First-principles data

Mo3AsTe3 (P63/m) by r²SCAN+rVV10 => volume per atom 22 Å^3/atom
Mg$_3$ZnBeTe$_5$ (magnesium zinc beryllium telluride) (P1, no. 1) by r²SCAN+rVV10 => volume per atom 30 Å^3/atom
Ce3ThO8 (Pm-3m) by HSE06 hybrid DFT => calculated direct gap E$_g$^dir 3.38 eV
RbHf$_2$S$_4$ (rubidium hafnium sulfide) (P2$_1$/m, no. 11) by r2SCAN meta-GGA => shear modulus 22 GPa, Young's modulus 56 GPa